{"formula": "rock-salt ZnO", "sg": "Fm-3m", "case": "(001) facet, film thickness 10.7 Å", "xc": "DFT-PBE", "remark": "doubtful: it includes the strain energy of another functional's geometry", "specific surface energy [J/m²]": 0.49}
{"formula": "AgCuAl", "sg": "P3m1", "case": "(11-20) surface, 5.6 Å film", "xc": "revPBE+D3(BJ)", "remark": "doubtful: it includes the strain energy of another functional's geometry", "specific surface energy [J/m²]": 1.99}
{"formula": "CrN", "sg": "P-6m2", "case": "(11-20) surface, 8.0 Å film", "xc": "DFT-PBE", "specific surface energy [J/m²]": 2.53}
{"formula": "TaTiSi4", "sg": "Amm2", "case": "(010) facet, film thickness 7.1 Å", "xc": "PET-OMat-S (machine-learned potential)", "specific surface energy [J/m²]": 1.84}